DFT results

According to rev-vdW-DF2, Si3H8 adsorbed on Si-terminated IrSi(011) (axes b < a < c) precovered with 5.1 F per nm² (1.57 nm² cell) (remark: an adsorbed state may be short-lived; it may split as it lands) has a shortest H–Ir bond length between adsorbate and surface of 1.91 angstrom, a maximum Si–H bond distance in the adsorbate of 1.58 angstrom and a longest Si-Si bond length in the adsorbate of 2.37 angstrom.